First-principles data

Calculations on the etch reaction GaF3(s) + 2 CF3COOH(g) → GaF(CF3COO)2(g) + 2 HF(g) of bulk GaF3 crystal (R-3c) with HSE06-D3(BJ)//r2SCAN+rVV10 (remark: only r2SCAN+rVV10 has a lab check's verdict) yield a ΔE_overall per atom removed of 2.16 eV. Calculations on a regular Si-Si bond with added H and F near the interface of SiO2 on Si0.75Ge0.25(001) strained to Si (1.6 Å deep in Si0.75Ge0.25, measured from interface 1) with HISS (remark: one site in one model; the passivant doesn't stay bonded at the defect; the defect moves or rebonds away from this site; not checked against measurements) yield an energy released on binding free H and F atoms, with the system held at charge +2 throughout of 6.96 eV.